Calculated properties

Dy-211 (BaDy₂CuO₅) (evaluated at temperature T = 600 K) was studied in r²SCAN, where its cubic-to-harmonic force ratio in percent at classical thermal displacements equals 21, its percentage of the inverse lifetime of heat-carrying phonons due to four-phonon collisions equals 10 and its percentage of κ_lat carried by phonon coherences equals 26.

rock-salt YN (Fm-3m) (at 600 K) was studied in r²SCAN, where its cubic-to-harmonic force ratio in percent at classical thermal displacements equals 16, its percentage of the inverse lifetime of heat-carrying phonons due to four-phonon collisions equals 15 and its percentage of κ_lat carried by phonon coherences equals 3.